Calculated properties

crystal & case & theory & remark & Bader charge of N (ground state) [e] & Bader charge of N (with the core hole, counting its charge) [e] \\
\hline
clean (0001) surface of β-Si3N4 & surface N atom (bonded to 3 Si, and to Si of the adsorbate; level with the adsorbate-free surface's top heavy atom) beside intact adsorbed SiF4, adsorbed at a surface density of 0.67 × 10¹⁴ per cm² & r²SCAN on r²SCAN+rVV10 geometries & the surface is metastable, as it has a lower form; partly dissociated, with a bond stretched by over 18%; at best metastable, as a reacted form is lower & -2.33 & -1.78 \\